DFT results

Crystal; Symmetry; System; Functional; Remark; Result
fluorite-type CoSi2; Fm-3m; Ge migration by the vacancy mechanism, path: the lowest for long-range travel, on Si's site, paired with a vacancy of Si; RPBE; "a rival form or path lies close; not checked against measurements"; "ΔP_min, lowest principal value of the transition-state elastic dipole tensor less the orientational average of the ground-state one (P > 0 for expansion) -3.3 eV; second-largest eigenvalue of the migration dipole tensor P_sad − ⟨Pgs⟩, ground state averaged over its orientations, positive sign for dilation -1.8 eV; highest principal value of the activation elastic dipole tensor (saddle point minus orientation-averaged ground state, positive for expansion) 12.4 eV"
NiSi2; Fm-3m; P substituting for Si; r2SCAN + defect scattering theory; "not checked against measurements; the real crystal may never be dilute in its defects"; residual resistivity increase per at.% of defects, dilute limit 4.14 μΩ cm per at.%
Ti5Si3; P63/mcm; vacancy-assisted Ni migration, substitutional on the Ti site, paired with V_Ti; r²SCAN; "not checked against measurements; a lower electronic state may exist; activation energies built on it missed their lab check"; "migration barrier Em (∥ [001]) 2.50 eV; maximum saddle-point energy of the dopant-moving jumps, with the lowest dopant–vacancy pair as zero 1.71 eV"
Si28B24N54C8H10 model of amorphous SiBCN with 8 at.% hydrogen; -; reaction Si-N + H2 → Si-H + H-N of one molecule with one Si-N bond, one reaction site selected for a low transition state, bond length 1.97 Å, 4 N on the attacked Si, 1 B and 3 Si on the leaving N, angles to that bond at N of 82°, 106° and 126°; PBE0-D3(BJ) on r2SCAN+rVV10 geometries; "barely checked against measurements; the glass is a bond-switching model; this glass's gap and easiest reactions may be those of defects; probably about 0.2 eV too low, to judge by coupled cluster on molecules"; "ETS (vs. free gas + empty glass) 0.71 eV; activation energy Ea from the lowest-energy pre-reaction state at the bond 0.85 eV"